Compound & Symmetry & Functional & net spin moment [Bohr magnetons per atom] \\
\hline
Rh$_{3}$ThB & No. 221 & r²SCAN & 0.00 \\
CsPt4Ga4 & I4/m & r2SCAN+rVV10 & 0.00 \\
AuPtBa & No. 194 & r2SCAN+rVV10 & 0.00 \\
CaNa$_{2}$Cl$_{4}$ & No. 74 & r2SCAN+rVV10 & 0.00 \\